{"formula": "FeBi2", "sg": "I4/mcm", "xc": "DFT (PBEsol)", "elastic modulus C13 [GPa]": 61.35, "elastic modulus C33 [GPa]": 128.5, "elastic modulus C44 [GPa]": 19.29, "largest on-site spin moment [μ_B]": 2.484, "Poisson's ratio (Voigt–Reuss–Hill average)": 0.348, "longitudinal wave speed c_L in a polycrystal [km/s]": 3.096}
{"formula": "Nb2Ni7", "sg": "C2/m, monoclinic", "xc": "MACE-MPA-0 (machine-learned potential)", "incompressibility [GPa]": 228}